{"compound": "hexafluoroacetylacetone (enol) adsorbed on Si(100)-(2×1), with one H on each dimer atom", "system": "coverage 0.85 per nm², intact", "method": "ωB97M-V//r²SCAN+rVV10", "remark": "not checked against measurements; at best metastable, as a reacted form is lower in r2SCAN+rVV10", "adsorption energy, negative when adsorption is favourable [eV]": -0.44}
{"compound": "EtSH adsorbed on amorphous SiO2 with 4.1 OH per nm²", "system": "coverage 0.69 per nm², intact", "method": "rev-vdW-DF2//r²SCAN+rVV10", "remark": "the same calculation in r2SCAN+rVV10 missed its lab check; one small patch, and a learned potential made the glass; the surface is metastable, as it has a lower form", "adsorption energy, negative when adsorption is favourable [eV]": -0.71}